Formula; Space group; System; Functional; Result
Fe2Ru3Ni3; Pmmm; -; DFT (PBEsol); "density of states within about 0.2 eV of the Fermi level 1.094 states/eV per atom; spin polarisation near the Fermi level 2.30 %; largest spin moment on one atom 2.359 μB"
WMn3Co4P4; Pm; +2.25% (100) biaxial strain; DFT (PBE); net moment 0.85 μB per atom